Calculated properties

According to r2SCAN, ordered V<sub>2</sub>W<sub>2.5</sub>Mo<sub>0.5</sub> (space group C2/m, monoclinic) has an EFG tensor eigenvalue V<sub>zz</sub> for Mo of -2.43 ×10²¹ V/m², an asymmetry parameter of the electric field gradient at Mo of 0.21, a modulus of the molybdenum nuclear quadrupole coupling e²Qq/h of 1.29 MHz and a highest ν<sub>NQR</sub>(Mo) of 0.384 MHz.